First-principles data

Task: estimate the HISS + one-dimensional multiphonon theory with HSE06 coupling result for Ag on Sn's site in rutile SnO2 (space group P42/mnm) (net spin 0 μB at charge +1 and 1 μB at charge 0) (remark: a lower electronic state was found; other routes probably dominate; such values missed their lab check badly, and real capture can be far faster).
Answer: direct MPE hole capture cross section at 300 K (initial charge 0) 4.8e-19 cm²